First-principles data

We ran LDA on Hf3TiC2Si2 (No. 156) and found that its average DOS within approximately ±0.2 eV of the Fermi level is 0.348 states/eV per atom.

We ran MS2 on W2Ru3Al intermetallic (No. 123) and found that its average DOS within approximately ±0.2 eV of the Fermi level is 0.777 states/eV per atom.